Simulation summary

* BiYO2Te (I4mm, No. 107), +1.6% [100] uniaxial strain: PBE+D3(BJ) (remark: without LO-TO splitting) highest phonon wavenumber at q = 0 (without LO–TO splitting) 459 cm⁻¹
* ScCu2AlO4 (C2/m, No. 12): DFT-PBEsol (remark: without LO-TO splitting) highest phonon wavenumber at q = 0 (without LO–TO splitting) 720 cm⁻¹
* Ti3CuAl2 (P2/m, No. 10): PET-OMat-S (machine-learned potential) (remark: without LO-TO splitting) highest phonon wavenumber at q = 0 (without LO–TO splitting) 342 cm⁻¹
* rock-salt ZrN (Fm-3m, No. 225), +1.5% [001] uniaxial strain: optB88-vdW (remark: without LO-TO splitting) highest phonon wavenumber at q = 0 (without LO–TO splitting) 482 cm⁻¹